DFT results

With DFT (r2SCAN), we obtain for a random alloy of Mn0.5Sc0.5IrSi (Pnma) a mixing energy of 25.0 meV/atom, an interaction parameter of 0.300 eV per shared site, a net spin moment of 0.00 μB/atom, a density of 9.88 g/cm³ and a volume above Vegard's law of 0.7 %.

With r2SCAN with HSE06 band edges, we obtain for carbon on the oxygen site in monoclinic Hf3 N2 O3 (Cm) (site 2a: 0.17 0 0.87) (remark: further charges may be stable) a unpaired electrons (charge +4) of 0.00, a unpaired electrons (charge +3) of 1, a unpaired electrons (charge +2) of 0.00 and a unpaired electrons (charge -2) of 0.00.